Within r²SCAN ΔSCF on r²SCAN+rVV10 geometries, a surface O atom (bonded to Ge, and to Si of the adsorbate; 0.1 Å above the adsorbate-free surface's top heavy atom) beside the adsorbed product of the step O-H* + SiCl4 → O-SiCl3* + HCl on OH/H-terminated Ge(100)-(2×1) (one of each per dimer, all OH on the same side of the dimer row) (adsorption density 0.78 nm⁻²) (remark: its lab check passed, but had no case like this; the product may have lower forms) is found to have an O 1s core-level binding energy (CLBE, from the surface's pre-adsorption vacuum level, aligned to one measured peak) of 536.22 eV.
Within r²SCAN ΔSCF on r²SCAN+rVV10 geometries, a surface O atom (bonded to 3 Zn, and to B of the adsorbate; 1.5 Å below the adsorbate-free surface's top heavy atom) beside the adsorbed product of the step O-H* + BCl3 → O-BCl2* + HCl on hydroxylated wurtzite ZnO(10-10), with 3.0 terminal OH, 3.0 bridging OH and 3.0 H2O per nm² (coverage 0.75 per nm²) (remark: its lab check passed, but had no case like this; the product may have lower forms) is found to have an O 1s core-level binding energy (CLBE, from the surface's pre-adsorption vacuum level, aligned to one measured peak) of 536.25 eV, an O 1s relative binding energy (substrate line set to zero) of 1.29 eV, an O 1s CLS in the initial-state approximation, relative to the substrate peak of 0.74 eV and a final-state component of the O 1s CLS (referenced to the substrate line) of 0.55 eV.
Within PBEsol ΔSCF on r²SCAN+rVV10 geometries, a surface O atom (bonded to Hf, and to P of the adsorbate; 0.1 Å above the adsorbate-free surface's top heavy atom) beside reacted PCl3 (split into Cl2P (on Hf and O) and Cl (on Hf)) on hydroxylated monoclinic HfO2(-111), with 2.3 terminal OH and 2.3 bridging OH per nm² (coverage 0.76 per nm²) (remark: its lab check passed, but had no case like this; other products may be lower) is found to have an O 1s core-level binding energy (CLBE, from the surface's pre-adsorption vacuum level, aligned to one measured peak) of 536.71 eV and an O 1s relative binding energy (substrate line set to zero) of 1.36 eV.
A surface O atom (bonded to Ga, and to Zr of the adsorbate; 1.1 Å above the adsorbate-free surface's top heavy atom) beside reacted ZrCl4 (split into Cl3Zr (on Ga and O) and Cl (on Ga)) on adsorbate-free β-Ga₂O₃(010) (adsorption density 0.73 nm⁻²) was studied in PBEsol ΔSCF on r²SCAN+rVV10 geometries (remark: its lab check passed, but had no case like this; the surface is metastable, as it has a lower form; other products may be lower), where its O 1s core-level binding energy (CLBE, from the surface's pre-adsorption vacuum level, aligned to one measured peak) equals 535.80 eV and its O 1s relative binding energy (substrate line set to zero) equals -0.62 eV.